We ran r²SCAN on Mo4 N4 V1 (space group I4/m) and found that its formation enthalpy is -0.5 eV per atom.